amorphous Si<sub>3</sub>N<sub>4</sub> with surface densities of 4.3 NH<sub>2</sub> and 4.3 NH per nm², reaction FC6H4NH2 → C6H5FN* + H* (by N-H scission, opening one of the surface's Si-N bonds), in-plane cell area 1.16 nm²
functional: r2SCAN+rVV10
remark: this method missed its lab check on barriers; a lower path may exist; its edge-sharing tetrahedra may be unusually reactive; one patch of a glass that a learned potential made; the slab has a lower form
transition-state energy (relative to the separated reactants): 0.67 eV

amorphous Al2O3 with 7.2 OH per nm², reaction [C5H7O2]* + Mo(MeCp)(CO)2(NO) → [C5H7O2]Mo(MeCp)(CO)(NO)* + CO (Mo(MeCp)(CO)2(NO) = dicarbonyl(methylcyclopentadienyl)(nitrosyl)molybdenum) at a full inhibitor layer of acetylacetone (enol) (bound by Hacac + OH* → C5H7O2* + H2O; 3.6 per nm²), less one molecule per cell,, 1.11 nm² cell
functional: optB88-vdW//r2SCAN+rVV10
remark: not checked against measurements; an unconfirmed saddle; one patch of a glass that a learned potential made; the slab has a lower form
transition-state energy (relative to the separated reactants): 1.63 eV
activation barrier (from the adsorbed state): 2.49 eV

clean W(110), reaction Ru(tmm)(CO)3 → C7H5O3Ru* + H* (by C-H scission; Ru(tmm)(CO)3 = tricarbonyl(trimethylenemethane)ruthenium) at a full inhibitor layer of butanal (bound by butanal → C4H7O* + ½ H2; 4.0 per nm²), less one molecule per cell,, in-plane cell area 1.48 nm²
functional: r2SCAN+rVV10
remark: not checked against measurements; the inhibitors move aside, over an unknown barrier; the top may be a constrained point on the way into the layer
transition-state energy (relative to the separated reactants): 0.37 eV
shift of the transition-state energy by the inhibitor (inhibited less uninhibited surface, each at its best site): 6.15 eV

Si<sub>2</sub>N<sub>2</sub>O (amorphous), reaction Si-O + NH3 → Si-NH2 + H-O of one molecule with one Si-O bond, cleavage of one 1.67 Å bond chosen for a low-lying product, between an attacked Si bonded to 2 O and 2 N and a leaving O bridging 2 Si at an angle of 89°
functional: rev-vdW-DF2 on r2SCAN+rVV10 geometries
remark: barely checked against measurements; a learned potential made the glass; probably about 0.2 eV too low, to judge by coupled cluster on molecules; a higher saddle may lie on the way
transition-state energy (relative to the free gas and the empty glass): 2.39 eV
activation barrier (from the molecule's lowest state beside the bond): 1.81 eV

(0001) surface of wurtzite CoO bearing 5.7 bridging OH groups per square nanometre, representing cobalt native oxide, reaction HfCl4 → HfCl3* + Cl* at a full inhibitor layer of aniline (bound by aniline + OH* → C6H6N* + H2O; 3.6 per nm²), in-plane cell area 1.40 nm²
functional: r2SCAN+rVV10
remark: not checked against measurements; from a constrained structure, not a true saddle; the constraint may raise the top
transition-state energy (relative to the separated reactants): -2.11 eV
activation barrier (from the adsorbed state): 0.36 eV
shift of the transition-state energy by the inhibitor (inhibited less uninhibited surface, each at its best site): 0.65 eV

OH-terminated amorphous HfO<sub>2</sub> (6.7 OH nm⁻²), reaction O-[C4H12NSi]* + Hf(NMe2)4 → O-Hf(NMe2)3* + [C4H12NSi]NMe2 (Hf(NMe2)4 = tetrakis(dimethylamido)hafnium) at a full inhibitor layer of bis(dimethylamino)dimethylsilane (bound by SiMe2(NMe2)2 + H* → SiC4H12N* + C2H7N; 1.7 per nm²), in-plane cell area 1.19 nm²
functional: rev-vdW-DF2//r2SCAN+rVV10
remark: not checked against measurements; a higher saddle may lie on the way; an unconfirmed saddle; one patch of a glass that a learned potential made; other bonds change too
transition-state energy (relative to the separated reactants): 1.04 eV
activation barrier (from the adsorbed state): 1.78 eV

clean Ru(0001), reaction HfCl4 → HfCl3* + Cl* at a full inhibitor layer of 3-hexyne (bound by hexyne → C6H9* + ½ H2; 3.2 per nm²), less one molecule per cell,, in-plane cell area 1.57 nm²
functional: rev-vdW-DF2//r2SCAN+rVV10
remark: not checked against measurements; the top may be a constrained point on the way into the layer
transition-state energy (relative to the separated reactants): -0.01 eV
shift of the transition-state energy by the inhibitor (inhibited less uninhibited surface, each at its best site): 2.32 eV

bare Cu(111), reaction Ru(EtCp)2 → C14H17Ru* + H* (by C-H scission; Ru(EtCp)2 = bis(ethylcyclopentadienyl)ruthenium) at a full inhibitor layer of ethanol (bound by EtOH → C2H5O* + ½ H2; 4.7 per nm²), 1.48 nm² cell
functional: r2SCAN+rVV10
remark: not checked against measurements; an unconfirmed saddle; the inhibitors move aside, over an unknown barrier
transition-state energy (relative to the separated reactants): 1.06 eV
activation barrier (from the adsorbed state): 1.64 eV
shift of the transition-state energy by the inhibitor (inhibited less uninhibited surface, each at its best site): 1.11 eV

BPSG with an atomic ratio B:P:Si = 3:2:14 (modeled as Si<sub>28</sub>B<sub>6</sub>P<sub>4</sub>O<sub>75</sub>), reaction B-O + HF → B-F + H-O of one molecule with one B-O bond, attack on B with 3 O ligands, at one bond of length 1.37 Å selected for a low TS, leaving O attached to 1 B and 1 Si at 127° relative to the bond
functional: r2SCAN+rVV10
remark: barely checked against measurements; the glass is a bond-switching model; probably about 0.2 eV too low, to judge by coupled cluster on molecules
transition-state energy (relative to the free gas and the empty glass): 0.52 eV
activation barrier (from the molecule's lowest state beside the bond): 0.99 eV

hydrogenated amorphous silicon carbonitride (a-SiCN:H, 39 at.% H, Si<sub>36</sub>N<sub>22</sub>C<sub>28</sub>H<sub>54</sub> cell), reaction Si-CH3 + NH3 → Si-NH2 + CH4 of one molecule with one Si-CH3 bond, site selected as typical, Si–C distance 1.87 Å, first shell of 2 N and 2 C for the attacked Si, 3 H and 1 Si for the leaving C, Si–C–neighbor angles 107°, 111°, 115°
functional: PBE0-D3(BJ) on r2SCAN+rVV10 geometries
remark: barely checked against measurements; the glass is a bond-switching model; probably about 0.2 eV too low, to judge by coupled cluster on molecules
transition-state energy (relative to the free gas and the empty glass): 2.24 eV

Hf<sub>2</sub>Si<sub>2</sub>O<sub>5</sub>N<sub>2</sub> (amorphous), reaction Hf-O + H2O → Hf-OH + H-O of one molecule with one Hf-O bond, at one 2.11 Å bond taken as typical, where the attacked hafnium bonds to 4 O and 2 N and the departing oxygen to 1 Si and 2 Hf, making angles of 97° and 100° with the bond
functional: r2SCAN on r2SCAN+rVV10 geometries
remark: barely checked against measurements; a learned potential made the glass; other bonds change too; probably about 0.2 eV too low, to judge by coupled cluster on molecules; the search is unsure in glasses with a metal; the attacked bond doesn't fully break; a higher saddle may lie on the way
transition-state energy (relative to the free gas and the empty glass): 1.37 eV

hydroxylated m-ZrO<sub>2</sub>(-111) with 4.5 × 10¹⁴ bridging OH/cm², reaction O-H* + HfCl4 → O-HfCl3* + HCl at a full inhibitor layer of butanethiol (bound by BuSH + OH* → C4H9S* + H2O; 3.0 per nm²), in-plane cell area 1.33 nm²
functional: HSE06-D3(BJ)//r2SCAN+rVV10
remark: not checked against measurements; from a constrained structure, not a true saddle; the products lie above the transition state
transition-state energy (relative to the separated reactants): -1.84 eV
shift of the transition-state energy by the inhibitor (inhibited less uninhibited surface, each at its best site): 0.97 eV

amorphous Si<sub>36</sub>F<sub>8</sub>O<sub>68</sub> representing fluorosilicate glass (SiOF) with 7 at.% F, reaction Si-O + HF → Si-F + H-O of one molecule with one Si-O bond, attack on Si bonded to 4 O, cleaving one typical 1.62 Å bond to O that bridges 2 Si at 150°
functional: r2SCAN on r2SCAN+rVV10 geometries
remark: barely checked against measurements; the glass is a bond-switching model; probably about 0.2 eV too low, to judge by coupled cluster on molecules
transition-state energy (relative to the free gas and the empty glass): 1.13 eV
activation barrier (from the molecule's lowest state beside the bond): 1.34 eV

Si<sub>30</sub>C<sub>10</sub>O<sub>55</sub>H<sub>30</sub> supercell representing OSG (SiCOH) with 1 terminal methyl per 3 Si, reaction Si-CH3 + NH3 → Si-NH2 + CH4 of one molecule with one Si-CH3 bond, average of 3 typical bonds
functional: rev-vdW-DF2 on r2SCAN+rVV10 geometries
remark: barely checked against measurements; the glass is a bond-switching model; probably about 0.2 eV too low, to judge by coupled cluster on molecules
transition-state energy (relative to the free gas and the empty glass): 2.04 eV
activation barrier (from the molecule's lowest state beside the bond): 2.35 eV

non-crystalline SiO<sub>2</sub> with 1 mol of OH per 6 mol of Si (simulation cell Si<sub>36</sub>O<sub>75</sub>H<sub>6</sub>), reaction Si-O + H2O → Si-OH + H-O of one molecule with one Si-O bond, attack on Si bonded to 4 O, cleaving one typical 1.62 Å bond to O that bridges 2 Si at 131°
functional: rev-vdW-DF2 on r2SCAN+rVV10 geometries
remark: barely checked against measurements; the glass is a bond-switching model; probably about 0.2 eV too low, to judge by coupled cluster on molecules
transition-state energy (relative to the free gas and the empty glass): 1.15 eV
activation barrier (from the molecule's lowest state beside the bond): 1.41 eV

methylated amorphous SiO<sub>2</sub> with 2.8 × 10¹⁴ Si-CH<sub>3</sub>/cm² and 1.4 × 10¹⁴ OH/cm² (SiOCH model), reaction O-[C3H9Si]* + TiBr4 → O-TiBr3* + [C3H9Si]Br at a full inhibitor layer of (dimethylamino)trimethylsilane (bound by SiMe3(NMe2) + H* → SiC3H9* + C2H7N; 0.7 per nm²), in-plane cell area 1.45 nm²
functional: optB88-vdW//r2SCAN+rVV10
remark: not checked against measurements; one patch of a glass that a learned potential made; the slab may have a lower form
transition-state energy (relative to the separated reactants): 1.24 eV
activation barrier (from the adsorbed state): 1.93 eV
reaction energy (from the separated reactants to the adsorbed products): -0.36 eV
reaction energy (from the separated reactants to the separated products): 0.04 eV

clean Mo(110), reaction Mo(CO)6 → Mo(CO)5* + CO* at a full inhibitor layer of benzotriazole (bound by benzotriazole → C6H5N3*; 2.0 per nm²), in-plane cell area 1.54 nm²
functional: optB88-vdW//r2SCAN+rVV10
remark: not checked against measurements; a higher saddle may lie on the way; from a constrained structure, not a true saddle; the inhibitors move aside, over an unknown barrier
transition-state energy (relative to the separated reactants): -0.92 eV
shift of the transition-state energy by the inhibitor (inhibited less uninhibited surface, each at its best site): 3.40 eV

Si-rich a-SiN:H with 13 at.% H (Si<sub>52</sub>N<sub>56</sub>H<sub>16</sub> model), reaction Si-Si + HF → Si-F + H-Si of one molecule with one Si-Si bond, one typical bond, r = 2.34 Å, attacked Si with CN_N = 3 and CN_Si = 1, leaving Si with CN_N = 3 and CN_Si = 1, leaving-atom angles to the bond 94°/101°/129°
functional: rev-vdW-DF2 on r2SCAN+rVV10 geometries
remark: barely checked against measurements; the glass is a bond-switching model; other bonds change too; probably about 0.2 eV too low, to judge by coupled cluster on molecules; the highest of 2 saddles
transition-state energy (relative to the free gas and the empty glass): 1.70 eV
activation barrier (from the molecule's lowest state beside the bond): 1.96 eV

HfAl<sub>2</sub>O<sub>5</sub> (amorphous), reaction Hf-O + H2O → Hf-OH + H-O of one molecule with one Hf-O bond, one scissile bond of 2.07 Å picked for a low-energy TS, attacked Hf centre bearing 7 O, departing O bearing 2 Al and 1 Hf at 103° and 104° to the scissile bond
functional: rev-vdW-DF2 on r2SCAN+rVV10 geometries
remark: barely checked against measurements; a learned potential made the glass; other bonds change too; probably about 0.2 eV too low, to judge by coupled cluster on molecules; the search is unsure in glasses with a metal; the attacked bond doesn't fully break; includes a lasting rearrangement of the glass
transition-state energy (relative to the free gas and the empty glass): 0.42 eV

phosphosilicate glass (PSG) with P:Si = 1:8 (Si<sub>32</sub>P<sub>4</sub>O<sub>74</sub> model), reaction P=O + NH3 → P(NH2)-OH of one molecule with one P=O bond, minimum from a search over such bonds
functional: r2SCAN+rVV10
remark: barely checked against measurements; the glass is a bond-switching model; probably about 0.2 eV too low, to judge by coupled cluster on molecules
transition-state energy (relative to the free gas and the empty glass): 1.10 eV

OSG (SiCOH) with a Si-CH<sub>2</sub>-Si to Si-O-Si ratio of 1:3 (Si<sub>32</sub>C<sub>16</sub>O<sub>48</sub>H<sub>32</sub> cell), reaction Si-O + NH3 → Si-NH2 + H-O of one molecule with one Si-O bond, minimum from a search over such bonds
functional: rev-vdW-DF2 on r2SCAN+rVV10 geometries
remark: barely checked against measurements; the glass is a bond-switching model; probably about 0.2 eV too low, to judge by coupled cluster on molecules
transition-state energy (relative to the free gas and the empty glass): 0.99 eV

OH-terminated amorphous TiO<sub>2</sub> (4.1 OH nm⁻²), reaction O-H* + TiCl4 → O-TiCl3* + HCl at a full inhibitor layer of bis(dimethylamino)dimethylsilane (bound by SiMe2(NMe2)2 + H* → SiC4H12N* + C2H7N; 2.0 per nm²), less one molecule per cell,, in-plane cell area 1.46 nm²
functional: r2SCAN+rVV10
remark: not checked against measurements; one patch of a glass that a learned potential made
transition-state energy (relative to the separated reactants): -0.47 eV
activation barrier (from the adsorbed state): 0.59 eV
shift of the transition-state energy by the inhibitor (inhibited less uninhibited surface, each at its best site): 0.61 eV
reaction energy (from the separated reactants to the adsorbed products): -1.00 eV
reaction energy (from the separated reactants to the separated products): -0.49 eV

Cu2O(100) with 5.6 bridging OH per nm² (a model of copper's native oxide), reaction O-H* + Ru(tmm)(CO)3 → O-Ru(CO)3(tmm·H)* (Ru(tmm)(CO)3 = tricarbonyl(trimethylenemethane)ruthenium) at a full inhibitor layer of butanethiol (bound by BuSH + OH* → C4H9S* + H2O; 5.6 per nm²), less one molecule per cell,, 1.43 nm² cell
functional: optB88-vdW//r2SCAN+rVV10
remark: not checked against measurements; from a constrained structure, not a true saddle
transition-state energy (relative to the separated reactants): 4.04 eV
activation barrier (from the adsorbed state): 4.79 eV
shift of the transition-state energy by the inhibitor (inhibited less uninhibited surface, each at its best site): 3.87 eV

methyl-terminated OSG (SiCOH) with Me/Si ≈ 0.67 (Si<sub>27</sub>C<sub>18</sub>O<sub>45</sub>H<sub>54</sub> cell), reaction Si-CH3 + NH3 → Si-NH2 + CH4 of one molecule with one Si-CH3 bond, at one 1.83 Å Si–C linkage selected for a low-energy final state, target Si bonded to 3 O and 1 C, leaving C to 3 H and 1 Si, with Si–C–X angles of 110°, 111° and 113°
functional: rev-vdW-DF2 on r2SCAN+rVV10 geometries
remark: barely checked against measurements; the glass is a bond-switching model; probably about 0.2 eV too low, to judge by coupled cluster on molecules
transition-state energy (relative to the free gas and the empty glass): 1.94 eV
activation barrier (from the molecule's lowest state beside the bond): 2.14 eV